Simulation summary

Calculations on a Fd-3m ZrW2 (110)/F-43m ZnSe (110) junction with r2SCAN+rVV10 yield a shortest film–substrate distance of 2.50 Å and an interface dipole of -0.0879 eV.